## interstitial O in amorphous In-Ga-O with an In/Ga atomic ratio of 1/2, at a site where it rests at charge 0 as a peroxide ion, with O bonded to Ga at 1.88 Å, Ga at 2.12 Å, and O bonded to Ga at 2.00 Å, Ga at 2.01 Å
HISS results
remark: a learned potential made the glass; not checked against measurements, and a related check on crystals missed; a single hole may be bound too weakly; one site in one model; includes a lasting rearrangement of the glass
trap depth E_c − E_t (−/0): 1.89 eV
trap depth E_c − E_t (2−/−): 1.99 eV
acceptor ionization energy (−/0): 2.12 eV
trap level E_t − E_v (2−/−): 2.02 eV

## orthorhombic MoF6
RPBE//rev-vdW-DF2 results
remark: not checked against measurements; has imaginary modes
harmonic-phonon reaction enthalpy for formation from solid Mo and F2 gas (298 K, 1 bar): -2.426 eV/atom

## Se adatom (on S face) on free-standing Janus 2H-WSSe monolayer
HSE06 results
remark: such sites, shapes and spins missed their lab check
total magnetic moment (spin only) in charge state +1: 1 μB
total magnetic moment (spin only) in charge state 0: 0.0 μB
total magnetic moment (spin only) in charge state -1: 1 μB

## gaseous cyclo[CH(SiI3)CHCHCHCH]
PBE0-D3(BJ) results
longest bonded C-C distance: 1.48 Å

## a-In-Zn-O (cation ratio In:Zn = 1:3), O atom (bonded to 2 In and 2 Zn; 3.63 Å from the defect) at an O vacancy holding two H (charge 0; as two H on metals; the missing O was bonded to 2 In and 2 Zn; nearest metals Zn at 1.9 Å, Zn at 2.3 Å, In at 2.4 Å, In at 2.6 Å and Zn at 2.7 Å)
LAK on r²SCAN geometries results
remark: such values missed their lab check; a learned potential made the glass; includes a lasting rearrangement of the glass
¹⁷O quadrupole coupling constant (C_Q): -1.27 MHz

## NH3 adsorbed on amorphous SiO2 with 2.1 OSiMe3 and 2.1 OH per nm², coverage 0.69 per nm², intact
CCSD(T)-corrected RPA+rSE//r²SCAN+rVV10 results
remark: not checked against measurements; distant slab atoms move, so it may depend on the cell's size; one small patch, and a learned potential made the glass; the surface is metastable, as it has a lower form
binding energy to the surface (negative if bound): -0.61 eV

## a-InGaZnO4 cooled at a rate of 270 × 10¹² K/s, O vacancy (charge +1; the missing O was bonded to 1 In and 2 Zn; nearest metals Zn at 1.7 Å, In at 1.9 Å, Zn at 2.3 Å, In at 3.3 Å and Zn at 3.3 Å)
LAK on r²SCAN geometries results
remark: not checked against measurements; a learned potential made the glass; it may ionize in a larger cell; this form is never the stable one in HSE06
standard deviation of the full EPR spectrum due to In, Ga and H hyperfine splittings: 410.5 mT
residual In, Ga and H hyperfine-induced ESR width without the dominant nucleus (SD of the full spectrum about its centre): 15.8 mT
spin-density participation ratio normalised to a cell of about 170 atoms: 0.041

## L12 ScAl3, Sb substitutional on Al
r²SCAN results
remark: not checked against measurements
Ω_rel: 7.8 Å3
(dE_f/dε_∥)_min over orientations, (001) biaxial strain, tension positive: -73 meV/%
biaxial strain coefficient of the defect formation energy ((001) plane, tensile positive), highest value over all orientations: -73 meV/%
lowest slope of formation energy vs. tensile strain among defect orientations, uniaxial stress along [100]: -30 meV/%
highest slope of formation energy vs. tensile strain among defect orientations, uniaxial stress along [100]: -30 meV/%